Li1 N16 Si8 Ta1 W3 (R3m, #160)
functional: HSE06 hybrid DFT
calculated electronic band gap Eg with SOC included: 2.40 eV

Li5 Nb5 O18 W1 (P3, #143)
functional: r2SCANh
calculated electronic band gap Eg with SOC included: 4.35 eV
ρ_calc: 5.14 g/cm³
decomposition energy (negative if stable): 9 meV per atom

Br1 Ge1 Si1 (P-3m1, #164), temperature: 300, bands: hse06, carriers: electrons, doping: 19
functional: derived from HSE06 and from r2SCAN's bands fitted to HSE06's (with spin-orbit coupling)
calculated electronic band gap Eg with SOC included: 1.55 eV